Calculated properties

AlBr6Sb [C2/m] | r2SCAN+rVV10 | me*: 2.29 mₑ
Cs2BiSbO4 [C2] | DFT (LDA) | me*: 0.90 mₑ
PbS2Sn [Amm2], -1% equibiaxial strain in (001) | r2SCAN+rVV10 | me*: 0.21 mₑ
C8H18N2Se4 [C2/m] | rVV10 | me*: 1.42 mₑ
C3H9ClSi [P2_1/m], under 4 GPa | DFT (LDA) | me*: 1.08 mₑ
monoclinic Ba2BiO6Ta, +3% equibiaxial strain in (010) | HLE16 (remark: doubtful) | me*: 0.63 mₑ
α-PbO2-type SnO2 [Pbcn], -4.5% biaxial strain in the (100) plane | DFT-r2SCAN | me*: 0.22 mₑ; vs measured: unstrained SnO2 (P42/mnm): electron mass = 0.3 m_e (density-of-states)
CaO6Pb2Ti [F-43m], in the SrTiPb2O6 lattice | EV93 | me*: 0.37 mₑ
ordered Sn0.5Ge0.5S0.5Te0.5 [Pm], -1.5% uniaxial deformation along [010] | TM | me*: 0.31 mₑ
Rb2SbScSe4 [P2/m] | DFT-HSE06 | me*: 0.33 mₑ
Hf2N2O [C2/m] | DFT-r2SCAN | me*: 1.53 mₑ
C10H4O2Se4 [P-1], on the lattice of C10H4O2S4 | r2SCAN+D3(BJ) | me*: 1.82 mₑ